Simulation summary

Q: What does DFT (HSE06) give for CuNa4O3 (Cc)?
A: The HSE06 generalized Kohn–Sham gap underlying the G₀W₀ calculation is 2.81 eV.

Q: What does DFT (HSE06) give for calcite-type vanadium borate?
A: The HSE06 generalized Kohn–Sham gap underlying the G₀W₀ calculation is 2.83 eV.

Task: estimate the DFT (HSE06) result for CoO2 (C2/m).
Answer: HSE06 generalized Kohn–Sham gap underlying the G₀W₀ calculation 2.10 eV

Q: What does DFT (HSE06) give for Cr4FeMgO8 (F-43m)?
A: The HSE06 generalized Kohn–Sham gap underlying the G₀W₀ calculation is 2.85 eV.

Q: What does DFT (HSE06) give for VTi2O4 (C2/m) (start: HSE06)?
A: The HSE06 generalized Kohn–Sham gap underlying the G₀W₀ calculation is 2.11 eV.

Q: What does DFT (HSE06) give for CaVSi2O6 (C2/c)?
A: The HSE06 generalized Kohn–Sham gap underlying the G₀W₀ calculation is 3.35 eV.

Task: estimate the DFT (HSE06) result for TiVO4 (C2221).
Answer: HSE06 generalized Kohn–Sham gap underlying the G₀W₀ calculation 1.59 eV

Task: estimate the DFT (HSE06) result for Ni9ZnO10 (P-1).
Answer: HSE06 generalized Kohn–Sham gap underlying the G₀W₀ calculation 4.09 eV

Q: What does DFT (HSE06) give for PtVO4 (Cmmm) (start: HSE06)?
A: The HSE06 generalized Kohn–Sham gap underlying the G₀W₀ calculation is 1.30 eV.

Task: estimate the DFT (HSE06) result for MnMg2F6 (P-31m) (start: HSE06).
Answer: HSE06 generalized Kohn–Sham gap underlying the G₀W₀ calculation 6.14 eV

Task: estimate the DFT (HSE06) result for rhombohedral bismuth ferrite (R3c).
Answer: HSE06 generalized Kohn–Sham gap underlying the G₀W₀ calculation 3.39 eV

Task: estimate the DFT (HSE06) result for Bi2CuFeO6 (R3).
Answer: HSE06 generalized Kohn–Sham gap underlying the G₀W₀ calculation 1.25 eV